compound; symmetry; theory; result
NpNaCs2Br6; Fm-3m; r²SCAN+rVV10; "sizes of spin moments (with spin-orbit coupling, Np) 3.61 μB; net spin moment (with spin-orbit coupling) 3.88 μB per formula unit"
Na2PbMnBr6; R3; r²SCAN+U+rVV10; sizes of spin moments (with spin-orbit coupling, Mn) 4.56 μB
PuInK2Br6; P2_1/c; r²SCAN+rVV10; "sizes of spin moments (with spin-orbit coupling, Pu) 4.63 μB; net spin moment (with spin-orbit coupling) 4.85 μB per formula unit"
Pt3FeSc4; P4/mmm; r²SCAN; "sizes of spin moments (with spin-orbit coupling, Fe) 2.39 μB; net spin moment (with spin-orbit coupling) 1.31 μB per formula unit"
Cm2SiO4(CO3); P-1; r²SCAN; sizes of spin moments (with spin-orbit coupling, Cm) 6.29 μB
BiCoY4; C2/c; r²SCAN; "sizes of spin moments (with spin-orbit coupling, Y) 0.11 μB; sizes of spin moments (with spin-orbit coupling, Co) 1.18 μB"
InHfY2N; P4/mmm; r²SCAN; "sizes of spin moments (with spin-orbit coupling, Hf) 0.16 μB; net spin moment (with spin-orbit coupling) 0.75 μB per formula unit"
Yb5Si3O12S; P6_3/m; r²SCAN; "sizes of spin moments (with spin-orbit coupling, Yb) 0.65 μB; net spin moment (with spin-orbit coupling) 3.31 μB per formula unit"
monoclinic TaCeO4; -; r²SCAN+U; "sizes of spin moments (with spin-orbit coupling, Ce) 0.93 μB; net spin moment (with spin-orbit coupling) 0.99 μB per formula unit"
FeRaTeO6; P312; r²SCAN+U; "sizes of spin moments (with spin-orbit coupling, Fe) 3.42 μB; net spin moment (with spin-orbit coupling) 4.00 μB per formula unit"
PdMnTe6; R-3; r²SCAN+rVV10; "sizes of spin moments (with spin-orbit coupling, Mn) 3.19 μB; net spin moment (with spin-orbit coupling) 2.61 μB per formula unit"
Pt6CoFe2; Fmmm; r²SCAN; "sizes of spin moments (with spin-orbit coupling, Fe) 3.42 μB; sizes of spin moments (with spin-orbit coupling, Co) 2.18 μB; sizes of spin moments (with spin-orbit coupling, Pt) 0.37 μB; net spin moment (with spin-orbit coupling) 10.89 μB per formula unit"